Mg2 Pt2 Sr1 (I4/mmm) by r2SCAN, from the optical spectrum => free-carrier plasma energy 5.20 eV
MgAgZn (Imma), wavelength: 350, thickness: 10 by PBEsol, from the optical spectrum => free-carrier plasma energy 6.50 eV
K2TlTe6 (I4/mmm) by r2SCAN+rVV10, from the optical spectrum => free-carrier plasma energy 6.80 eV
Hf1 O29 Ta12 (I-4m2) by r2SCAN, from the optical spectrum => free-carrier plasma energy 3.28 eV
Sb1 Te2 (P-3m1), wavelength: 250, thickness: 10 by PBEsol, from the optical spectrum => free-carrier plasma energy 7.77 eV
In1 Pd5 Se1 (P4/mmm) by r2SCAN, from the optical spectrum => free-carrier plasma energy 3.37 eV
Cd1 Na7 Pb1 (F222) by r2SCAN, from the optical spectrum => free-carrier plasma energy 3.82 eV
Cu1 Pb3 Zr5 (P6_3/mcm) by r2SCAN, from the optical spectrum => free-carrier plasma energy 2.70 eV
Se5 Sr1 Y4 (R-3m) by r2SCAN+rVV10, from the optical spectrum => free-carrier plasma energy 3.99 eV
C1 Co2 Sn1 Y1 (Cmcm) by r2SCAN, from the optical spectrum => free-carrier plasma energy 3.02 eV
MgRu6P4 (P-6m2) by r2SCAN+rVV10, from the optical spectrum => free-carrier plasma energy 3.33 eV
Cu2 Pt4 Rh3 (P-3m1), wavelength: 633, thickness: 10 by PBEsol, from the optical spectrum => free-carrier plasma energy 6.19 eV
Mg1 Ni1 Si1 (Pnma) by r2SCAN, from the optical spectrum => free-carrier plasma energy 4.71 eV
SrPt2Ge2 (P4/nmm) by r2SCAN+rVV10, from the optical spectrum => free-carrier plasma energy 4.90 eV
CaCu2Zn3 (P6/mmm), wavelength: 555, thickness: 10 by PBEsol, from the optical spectrum => free-carrier plasma energy 6.74 eV
Bi6 Sr1 Te1 (P4/mmm) by r2SCAN, from the optical spectrum => free-carrier plasma energy 5.76 eV